[RPBE] diffusion of the interstitial B along the Σ7 (321)[-111] symmetric tilt grain boundary in CsCl-type NiAl (remark: not checked against measurements): ΔE_seg (reference: same defect in bulk NiAl, negative = segregation favored) = -2.40 eV